Computed values

HISS run on Cu₆InSi (Pmm2, No. 25), neutral point defect Si_Cu (site 4 of 4), 32-atom supercell finished: mean density of states in a window of roughly ±0.4 eV centred on EF = 0.196 states/eV per atom
GGA-PBEsol run on Cr₄Fe₅ (I4/mmm, No. 139), point defect Co_Cr, 1 in every 12 substituted finished: mean density of states in a window of roughly ±0.4 eV centred on EF = 1.028 states/eV per atom, spin polarization near the Fermi level = 6.63 %, net magnetic moment of the simulation cell (spin only) = 29.95 μB, largest on-site spin moment = 2.096 μB
SG4 run on ordered Zr₀.₄Ti₀.₆N (Immm, No. 71), (0 1 0) facet, 8.8 Å thin film finished: work function φ = 2.4 eV
optB88-vdW run on Co₃Pt₂Ni₃ (P-4m2, No. 115) finished: mean density of states in a window of roughly ±0.4 eV centred on EF = 1.297 states/eV per atom, spin polarization near the Fermi level = -55.75 %, largest on-site spin moment = 1.767 μB
MACE-MPA-0+D3(BJ) (machine-learned potential) run on Lu₂ScCuO₆ (P-1, No. 2) finished: atomic volume = 12 Å3/atom
WC run on ordered Cs₀.₇₅Na₀.₂₅Te (Immm, No. 71), (0 1 0) facet, 9.7 Å thin film finished: work function φ = 3.1 eV
GGA-PBEsol run on MnAu₇ (C2/m, No. 12), point defect Ni_Mn, 1 in every 4 substituted finished: unit cell dimension a = 5.727 Å, unit-cell parameter b = 5.720 Å, c-axis length = 8.585 Å, mean dopant-site bond length (CN = 12) = 2.815 Å, atomic volume change ΔΩ/Ω0 = -0.724 %
HSE run on Hf₂Cr₃Al (R-3m, No. 166) finished: mean density of states in a window of roughly ±0.4 eV centred on EF = 0.768 states/eV per atom
vdW-DF3-opt2 run on Mg2LaPd2 (I4/mmm), (100) surface, 10.3 Å film (remark: doubtful: it includes the strain energy of another functional's geometry) finished: E_surf = 1.1 J m⁻²
HSE run on Ca₃RhZn₃ (P-1, No. 2), neutral point defect V_Zn (7-fold site), 28-atom supercell finished: mean density of states in a window of roughly ±0.4 eV centred on EF = 0.481 states/eV per atom
LDA (VWN) run on Hf₄N (Cmmm, No. 65) finished: mean density of states in a window of roughly ±0.4 eV centred on EF = 0.667 states/eV per atom
HSEsol run on MgNi₂Al (P4/mmm, No. 123), (1 1 0) facet, 4.1 Å thin film finished: theoretical Eg = 0.0 eV
GGA-PBEsol run on Zr₂Pt₃Si₄ (Cmce, No. 64), (1 1 0) facet, 7.6 Å thin film finished: mean density of states in a window of roughly ±0.2 eV centred on EF = 0.399 states/eV per atom
r²SCAN+rVV10 run on La₂Ti₂O₇ (C2/m, No. 12), neutral point defect V_O (site 1 of 3), pure-element reservoirs, 33-atom supercell finished: formation energy = 6.3 eV
HSE run on ordered Mg₀.₅Zn₀.₅Pd (I4/mmm, No. 139), neutral point defect Pd_Zn, pure-element reservoirs, 32-atom supercell (remark: doubtful: it includes the strain energy of another functional's geometry) finished: formation energy = 0.4 eV
HSE run on Sr₄TeSeH₄ (P2/m, No. 10) finished: theoretical Eg = 2.7 eV